According to DD-PBE0 on HSE06 geometries, the Mn-In pair (Mn_Ga–In_Ga) in α-GaN (charge +1, spin 3/2, about C1 symmetry, nucleus: Ga with 4 N at 1.93 to 1.99 Å, 3.21 Å from the atom with the most spin) (remark: the isotropic part lacks core polarization) has a Fermi contact term for ⁶⁹Ga of 24.2 MHz and a Ga-69 dipolar hyperfine constant A_dip (A∥ = A_iso + 2A_dip) of 2.09 MHz.
According to DD-PBE0 on HSE06 geometries, interstitial C in β-Ga2O3 [C2/m] (charge +1, spin 1/2, about C1 symmetry, nucleus: Ga with 6 O at 1.92 to 2.07 Å, 2.68 Å from the atom with the most spin) (remark: this charge is never the stable one; the isotropic part lacks core polarization) has a Fermi contact term for ⁶⁹Ga of 194 MHz and a Ga-69 dipolar hyperfine constant A_dip (A∥ = A_iso + 2A_dip) of 5.68 MHz.